| crystal | space group | case | method | median free path (heat carriers) [nm] | median speed (heat carriers) [km/s] | median lifetime (heat carriers) [ps] |
|---|---|---|---|---|---|---|
| CuCrTeO6 | P42nm | at 600 K | r²SCAN | 16 | 3.8 | 3.8 |
| KSmTe2 | R-3m | at 300 K | r2SCAN+rVV10 | 20 | 1.4 | 13 |
| Cd2UO5 | C2/c | at 300 K | r²SCAN | 3.6 | 1.7 | 2.5 |
| yttrium orthoniobate | P2/c | at 300 K | r²SCAN | 21 | 3.3 | 5.4 |
| thulium(III) phosphate | I41/amd | at 600 K | r²SCAN | 35 | 3.4 | 11 |
| CuScSeS | C2/m | at 300 K | r²SCAN | 55 | 2.5 | 19 |
| BaGeB2S6 | P1 | at 300 K | r²SCAN | 59 | 2.6 | 20 |
| Cu2HgSnSe3S | Cm | at 300 K | r²SCAN | 75 | 1.7 | 33 |
| MgZrPd2Bi2 | I-42d | at 300 K | r²SCAN | 77 | 1.9 | 35 |
| YScO2Se | P21/m | at 300 K | r²SCAN | 29 | 2.9 | 9.5 |
| Hf2RuPdSb2 | I-42d | at 300 K | r²SCAN | 70 | 2.4 | 23 |
| Yb4OCl6 | P63mc | at 300 K | r²SCAN | 16 | 1.5 | 10 |
| nickel(II) stannate | R-3 | at 600 K | r2SCAN+U | 44 | 3.4 | 9.8 |
| α-cobalt metal | P63/mmc | at 600 K | r²SCAN | 4.6 | 2.7 | 1.6 |
| BiGaSeO6 | P-31c | at 300 K | r²SCAN | 17 | 2.4 | 8.4 |
| Ba4Cu2O7 | P21/c | at 300 K | r²SCAN | 53 | 2.5 | 19 |